Simulation summary

Crystal, Symmetry, Functional, Remark, Result
Tl₂PaTe₃, "C2/m, #12", hybrid DFT (HSE06), -, calculated min. direct gap 2.08 eV
KAsS3, P21, hybrid DFT (HSE06), -, calculated min. direct gap 2.71 eV; bandgap calculated with spin–orbit coupling (SOC) 2.63 eV
Ca₃Mo₂Si₃O₁₂, "Ia3̄d, #230", hybrid DFT (HSE06), -, calculated min. direct gap 3.44 eV
Li₂Ba₂ThS₅, "C2/m, #12", hybrid DFT (HSE06), -, calculated min. direct gap 2.93 eV; bandgap calculated with spin–orbit coupling (SOC) 2.65 eV; calculated smallest direct gap including spin–orbit coupling (SOC) 2.93 eV
PrAs₂, "P2₁/c, #14", hybrid DFT (HSE06), 4f levels left out, calculated min. direct gap 1.08 eV
La2NiRhO6, C2/m, hybrid DFT (HSE06), -, calculated min. direct gap 1.41 eV
LiGaAs₂O₇, "C2, #5", hybrid DFT (HSE06), -, calculated min. direct gap 5.13 eV; bandgap calculated with spin–orbit coupling (SOC) 5.03 eV
NaLiPaBr₆, "P3̄1c, #163", hybrid DFT (HSE06), -, calculated min. direct gap 3.35 eV